r2SCAN predicts that the (0001) surface of Sr2IrIn2As3 [P-6m2] has a surface energy of 0.87 J/m2. r2SCAN+rVV10 predicts that InTeO3F [Pnma] has a density of 5.35 g/cm³, an energy above competing phases of 80 meV/atom and a cohesive energy of 4.12 eV/atom. r2SCAN+rVV10 predicts that AlAgTeS [Cc] has a bulk modulus of 59 GPa. r2SCAN predicts that CuScGe [F-43m] has a density of 5.82 g/cm³, an energy above competing phases of 75 meV/atom, a cohesive energy of 4.57 eV/atom and a states at Fermi level of 0.10 per eV per atom.